{"formula": "RbPuGeSe₄", "sg": "P1̄, no. 2", "xc": "r²SCAN+rVV10", "shortest Ge–Se bond length [Å]": 2.33, "shortest Pu–Se bond length [Å]": 2.95, "shortest Rb–Se bond length [Å]": 3.36}
{"formula": "ScPd₂", "sg": "Pnma, no. 62", "xc": "r²SCAN", "shortest Sc–Pd bond length [Å]": 2.73}
{"formula": "LiAgH2F8", "sg": "P-1", "xc": "r²SCAN+rVV10", "shortest H–F bond length [Å]": 0.94, "shortest Ag–F bond length [Å]": 1.89, "shortest Li–F bond length [Å]": 1.96}
{"formula": "LiCaAl3N4", "sg": "I41/a", "xc": "r²SCAN", "shortest Al–N bond length [Å]": 1.84, "shortest Li–N bond length [Å]": 1.97, "shortest Ca–N bond length [Å]": 2.53}